DFT results

compound & space group & functional & remark & energy of mixing from CuHg2AlTe4 and CuHg2AlSe4 in the Pmn21 structure [meV/atom] \\
\hline
Cu2Hg4Al2Te3Se5 & Pm & B1WC & doubtful: it includes the strain energy of another functional's geometry & 20.66 \\